Relaxed structures from a DFT study of the recoil ejection of Cl from the surface of initially bare Mo(110), then modified (added Cl: 1.2 per nm²)

They can include metastable forms, forms that only their symmetry keeps from distorting, and reference structures, such as a clean host or a free molecule. Many lattices were held, and may come from another functional. Learned potentials proposed many of the starting structures, and made any amorphous part.

A slab (1 Cl and 60 Mo atoms), relaxed in r2SCAN with the first 24 atoms held:
61
Lattice="10.4275 0 0 -3.7918 8.0437 0 0 0 24.8" pbc="T T F"
Mo 1.422 0.67 2
Mo 6.636 0.67 2
Mo -0.948 2.011 2
Mo 4.266 2.011 2
Mo 1.896 3.352 2
Mo 7.11 3.352 2
Mo -0.474 4.692 2
Mo 4.74 4.692 2
Mo -2.844 6.033 2
Mo 2.37 6.033 2
Mo 0 7.373 2
Mo 5.214 7.373 2
Mo 0 0 4.223
Mo 5.214 0 4.223
Mo 2.844 1.341 4.223
Mo 8.058 1.341 4.223
Mo 0.474 2.681 4.223
Mo 5.688 2.681 4.223
Mo -1.896 4.022 4.223
Mo 3.318 4.022 4.223
Mo 0.948 5.363 4.223
Mo 6.162 5.363 4.223
Mo -1.422 6.703 4.223
Mo 3.792 6.703 4.223
Mo 1.422 0.675 6.447
Mo 6.633 0.674 6.445
Mo 9.479 2.009 6.442
Mo 1.894 3.354 6.441
Mo -0.475 4.694 6.446
Mo 4.743 4.687 6.45
Mo -2.844 6.034 6.446
Mo 0.001 7.374 6.441
Mo 5.214 7.372 6.449
Mo 4.266 2.01 6.454
Mo 7.109 3.35 6.453
Mo 2.372 6.032 6.45
Mo 5.207 0 8.691
Mo 10.422 0.004 8.681
Mo 2.83 1.324 8.671
Mo 8.064 1.346 8.692
Mo 0.477 2.686 8.682
Mo 5.686 2.682 8.709
Mo -1.876 4.019 8.671
Mo 3.323 4.015 8.71
Mo 0.949 5.368 8.679
Mo 6.168 5.353 8.705
Mo -1.424 6.703 8.686
Mo 3.793 6.701 8.675
Mo 6.666 0.598 10.792
Mo 1.433 0.684 10.784
Mo 4.286 1.978 10.83
Mo 9.457 2.024 10.807
Mo 7.129 3.309 10.836
Mo 1.887 3.352 10.782
Mo -0.489 4.692 10.781
Mo 4.705 4.761 10.843
Mo -2.838 6.045 10.775
Mo 2.375 6.021 10.81
Mo 0.004 7.389 10.806
Mo 5.22 7.367 10.806
Cl 5.396 3.311 12.762
